First-principles data

We ran transition-state theory on optB88-vdW//r2SCAN+rVV10 on the reaction Hf(OtBu)4 → Hf(OtBu)3* + OtBu* (Hf(OtBu)4 = tetrakis(tert-butoxo)hafnium) at a full inhibitor layer of ethanol (bound by EtOH → C2H5O* + ½ H2; 5.7 per nm²) on clean (0001) surface of ruthenium (supercell area 1.57 nm², p_gas = 10 Pa) (remark: not checked against measurements; from a constrained structure, not a true saddle; the final products' energy is unknown; the inhibitors move aside, over an unknown barrier; with estimated vibrations) and found that its common logarithm of the net per-site reaction rate in s⁻¹ at 150 °C, competition from other reactions ignored is -37.1, its common logarithm of the net per-site reaction rate in s⁻¹ at 250 °C, competition from other reactions ignored is -31.0 and its common logarithm of the net per-site reaction rate in s⁻¹ at 350 °C, competition from other reactions ignored is -26.9.
When the reaction PhPO3H2 → C6H6O3P* + H* (by O-H scission, opening one of the surface's Si-O bonds; PhPO3H2 = phenylphosphonic acid) on SiOCH model surface of methylated a-SiO2 (2.8 Si-CH3/nm², 1.4 OH/nm²) (supercell area 1.45 nm², p_gas = 10 Pa) is calculated with transition-state theory on HSE06-D3(BJ)//r2SCAN+rVV10 (remark: r2SCAN+rVV10 missed its lab check on sticking probabilities; a lower path may exist; one patch of a glass that a learned potential made; the product can fall back, so it assumes a further step that takes 1 s; the slab may have a lower form; with estimated vibrations), the common logarithm of the net per-site reaction rate in s⁻¹ at 150 °C, competition from other reactions ignored is -9.8, the common logarithm of the net per-site reaction rate in s⁻¹ at 250 °C, competition from other reactions ignored is -8.9, the common logarithm of the net per-site reaction rate in s⁻¹ at 350 °C, competition from other reactions ignored is -9.9 and the common logarithm of the net per-site reaction rate in s⁻¹ at 450 °C, competition from other reactions ignored is -10.7.
We ran transition-state theory on r2SCAN+rVV10 on the reaction pyrrole → NC4H4* + H* (by N-H scission, opening one of the surface's Si-N bonds) on amorphous Si3N4 with surface densities of 4.3 NH2 and 4.3 NH per nm² (supercell area 1.16 nm², p_gas = 10 Pa) (remark: this method missed its lab check on sticking probabilities; a lower path may exist; its edge-sharing tetrahedra may be unusually reactive; one patch of a glass that a learned potential made; the product can fall back, so it assumes a further step that takes 1 s; the slab has a lower form) and found that its common logarithm of the net per-site reaction rate in s⁻¹ at 150 °C, competition from other reactions ignored is -8.0, its common logarithm of the net per-site reaction rate in s⁻¹ at 250 °C, competition from other reactions ignored is -7.0, its common logarithm of the net per-site reaction rate in s⁻¹ at 350 °C, competition from other reactions ignored is -7.8 and its common logarithm of the net per-site reaction rate in s⁻¹ at 450 °C, competition from other reactions ignored is -8.5.
When the reaction Mo(PhEt)2 → C16H19Mo* + H* (by C-H scission; Mo(PhEt)2 = bis(ethylbenzene)molybdenum) at a full inhibitor layer of (dimethylamino)trimethylsilane (bound by SiMe3(NMe2) → SiC5H14N* + ½ H2; 2.0 per nm²), less one molecule per cell, on clean (110) surface of tungsten (supercell area 1.48 nm², p_gas = 10 Pa) is calculated with transition-state theory on rev-vdW-DF2//r2SCAN+rVV10 (remark: not checked against measurements; a structure isn't fully relaxed; with estimated vibrations), the common logarithm of the net per-site reaction rate in s⁻¹ at 150 °C, competition from other reactions ignored is 4.2, the common logarithm of the net per-site reaction rate in s⁻¹ at 250 °C, competition from other reactions ignored is 4.1 and the common logarithm of the net per-site reaction rate in s⁻¹ at 350 °C, competition from other reactions ignored is 4.1.
When the reaction C6H4N3* + H2 → benzotriazole + H* at a full inhibitor layer of benzotriazole (bound by benzotriazole + OH* → C6H4N3* + H2O; 3.6 per nm²) on amorphous Al2O3 with 7.2 OH per nm² (1.11 nm² cell, gas at 10 Pa) is calculated with transition-state theory on r2SCAN+rVV10 (remark: this method missed its lab check on layers' densities and losses; includes a surface proton's move; one patch of a glass that a learned potential made; other bonds change too; the loss may only thin the layer; the slab has a lower form), the common logarithm of the net per-site reaction rate in s⁻¹ at 150 °C, competition from other reactions ignored is -16.0, the common logarithm of the net per-site reaction rate in s⁻¹ at 250 °C, competition from other reactions ignored is -12.1, the common logarithm of the net per-site reaction rate in s⁻¹ at 350 °C, competition from other reactions ignored is -9.7 and the common logarithm of the net per-site reaction rate in s⁻¹ at 450 °C, competition from other reactions ignored is -8.1.